Computed values

Within r2SCAN+D3(BJ), InGaNSb (R3m) is found to have a N(E) within ~0.2 eV of E_F of 0.198 states/eV per atom. Within DFT (PBE), a (010)-oriented ZrTa₂C₃ surface (Pmmn) (d_slab = 9.1 Å) is found to have a N(E) within ~0.2 eV of E_F of 0.220 states/eV per atom. Within DFT-LDA, the (110) surface of NbO (niobium(II) oxide) (Pm3̄m) (d_slab = 9.9 Å) is found to have a N(E) within ~0.2 eV of E_F of 0.599 states/eV per atom. a (100)-oriented CeNi₂GaAs surface (I4mm) (d_slab = 8.1 Å) was studied in DFT (r2SCAN) (remark: doubtful), where its N(E) within ~0.2 eV of E_F equals 1.386 states/eV per atom. Within DFT (PBE), IrCo₂ (C2/c) is found to have a N(E) within ~0.2 eV of E_F of 1.296 states/eV per atom, a degree of spin polarisation around E_F of -1.03 % and a maximum site-projected spin moment of 1.603 μB. Within DFT (PBE), an isolated sheet of WTeSe (Pm) (3 layers thick) (remark: doubtful) is found to have a N(E) within ~0.2 eV of E_F of 0.173 states/eV per atom. Within r2SCAN+rVV10, a (001)-oriented RuRhO₄ surface (P2₁/c) (d_slab = 7.7 Å) is found to have a N(E) within ~0.2 eV of E_F of 0.491 states/eV per atom. The (010) surface of güggenite (MgCu₂O₃) (d_slab = 19.0 Å) was studied in DFT (PBE), where its N(E) within ~0.2 eV of E_F equals 0.376 states/eV per atom and its maximum site-projected spin moment equals 0.341 μB. Within DFT (r2SCAN), the (11-20) surface of FeCo2 (P-6m2) (7.3 Å film) is found to have a N(E) within ~0.2 eV of E_F of 0.683 states/eV per atom, a degree of spin polarisation around E_F of -56.28 % and a maximum site-projected spin moment of 3.123 μB. Within AM05, the (100) surface of Ca₂CuO₂Cl₂ (CCOC) (I4/mmm) (d_slab = 5.7 Å) (remark: doubtful) is found to have a N(E) within ~0.2 eV of E_F of 0.290 states/eV per atom. Within DFT (PBEsol), HfZrTiN₃ (Imm2) is found to have a N(E) within ~0.2 eV of E_F of 0.374 states/eV per atom. The (100) surface of Hf2GaSi (Pmn21) (5.6 Å film) was studied in DFT (PBEsol), where its N(E) within ~0.2 eV of E_F equals 0.745 states/eV per atom. Within DFT (PBEsol), a (0001)-oriented D019 Ni₃Sn surface (d_slab = 10.5 Å) (remark: doubtful) is found to have a N(E) within ~0.2 eV of E_F of 0.837 states/eV per atom. Within DFT (PBEsol), a (010)-oriented WMo surface (Imma) (d_slab = 4.4 Å) is found to have a N(E) within ~0.2 eV of E_F of 1.017 states/eV per atom. A film with its surfaces parallel to the (101̄0) planes of NiTe (nickel monotelluride) (about 10 Å thick, with sulfur in place of the outermost tellurium) was studied in DFT-LDA, where its N(E) within ~0.2 eV of E_F equals 0.653 states/eV per atom. Within DFT (PBE), a (010)-oriented TaTiO₄ surface (Cmmm) (d_slab = 6.8 Å) (remark: doubtful) is found to have a N(E) within ~0.2 eV of E_F of 0.328 states/eV per atom and a degree of spin polarisation around E_F of 70.36 %. a (111)-oriented L12 TiPd₃ surface (d_slab = 4.5 Å) was studied in WC, where its N(E) within ~0.2 eV of E_F equals 0.915 states/eV per atom. Within DFT (PBEsol), a film with its surfaces parallel to the (001) planes of TiSi₂ (titanium disilicide) (roughly 7 angstroms thick) is found to have a N(E) within ~0.2 eV of E_F of 0.456 states/eV per atom. Within PBE+D3(BJ), a (100)-oriented CrB-type strontium monosilicide surface (d_slab = 4.8 Å) is found to have a N(E) within ~0.2 eV of E_F of 1.167 states/eV per atom. The (001) surface of Al (aluminium) (d_slab = 6.1 Å) was studied in DFT (PBE) (remark: doubtful), where its N(E) within ~0.2 eV of E_F equals 0.394 states/eV per atom. MoP (P-6m2) was studied in DFT (PBEsol), where its N(E) within ~0.2 eV of E_F equals 0.388 states/eV per atom and its Fermi velocity averaged over the Fermi surface equals 6.253 10⁵ m/s. Within r2SCAN+rVV10, RuB2-type osmium diboride is found to have a N(E) within ~0.2 eV of E_F of 0.186 states/eV per atom. a (112̄0)-oriented WC-type niobium(III) nitride surface (d_slab = 10.3 Å) was studied in DFT (PBE), where its N(E) within ~0.2 eV of E_F equals 0.462 states/eV per atom. NiAu (R3̄m) was studied in DFT (PBE), where its N(E) within ~0.2 eV of E_F equals 1.272 states/eV per atom, its Fermi velocity averaged over the Fermi surface equals 2.913 10⁵ m/s, its degree of spin polarisation around E_F equals -67.47 % and its maximum site-projected spin moment equals 0.468 μB.